Calculated properties

Formula & Symmetry & Theory & Root-mean-square displacement of Sr along one axis at 298 K [Å] & Root-mean-square displacement of O along one axis at 298 K [Å] & Root-mean-square displacement of I along one axis at 298 K [Å] \\
\hline
I2 O1 Sr2 & #72 & r2SCAN+rVV10 & 0.132 & 0.124 & 0.147 \\